Q: What does HSE06 give for CsRbAg6Te4 (C2/m) (+0.8% uniaxial strain along [001])?
A: The electron effective mass m* is 0.77 m_e.

Task: estimate the HSE06 result for Nb2Mo5 (C2/m).
Answer: formation energy per atom -0.11 eV atom⁻¹

Q: What does HISS+SOC give for AtBr2F (Cmc2_1)?
A: The theoretical minimum direct band gap is 2.859 eV and the directionally averaged hole effective mass (harmonic mean) is 2.873 m_e.

Q: What does SevenNet-l3i5 (machine-learned potential) give for RuRhCo4 (C2/m)?
A: The formation energy per atom is 0.40 eV atom⁻¹.

Q: What does MACE-MPA-0 (machine-learned potential) give for Sr4SO3 (P-43m)?
A: The isotropic shear modulus μ (Hill approximation) is 5.14 GPa, the Young's modulus E in the Hill approximation is 14.87 GPa, the elastic stiffness coefficient c11 is 51.91 GPa, the elastic stiffness coefficient c12 is 43.61 GPa, the elastic stiffness coefficient c44 is 5.93 GPa and the isotropic Poisson ratio (VRH) is 0.447.

Task: estimate the rev-vdW-DF2 result for Mg3Sn2ZnO6 (P4mm) (at 3 GPa) (remark: doubtful).
Answer: directionally averaged hole effective mass (harmonic mean) 1.790 m_e

Q: What does r2SCAN+D3(BJ) give for C6Al2Cl10N2Te4 (P-1)?
A: The volume per atom is 24.8 Å³/atom.

Task: estimate the HSE06 result for InAl2As2Sb (Cm).
Answer: theoretical minimum direct band gap 1.516 eV and directionally averaged hole effective mass (harmonic mean) 0.191 m_e

Q: What does GGA-PBEsol give for SrIrRhO6 (P-31m)?
A: The mean density of states in a window of roughly ±0.4 eV centred on E_F is 0.738 states/eV per atom, the spin polarization around the Fermi energy is 2.63 % and the highest spin magnetic moment among all atomic sites is 0.372 μB.

Q: What does r²SCAN give for FeMoCo16 (C2/m)?
A: The a-axis lattice constant is 8.309 Å, the cell parameter along the b axis is 7.521 Å, the c lattice constant is 7.084 Å, the calculated density is 9.076 g/cm3, the mean distance to the closest neighbouring atom is 2.449 Å and the conventional unit cell angle β is 115.2 deg.

Q: What does r²SCAN give for ScMo2B6 (P6/mmm)?
A: The elastic stiffness coefficient c33 is 381.5 GPa, the elastic stiffness coefficient c44 is 200.0 GPa, the isotropic Poisson ratio (VRH) is 0.209, the polycrystalline P-wave velocity is 9.304 km/s, the polycrystalline shear wave velocity is 5.644 km/s and the Debye temperature derived from elastic moduli is 893.4 K.

Q: What does HSE06 give for La2Cu2ZnCd (P-3m1) (remark: doubtful: it includes the strain energy of another functional's geometry)?
A: The formation energy per atom is -0.25 eV atom⁻¹.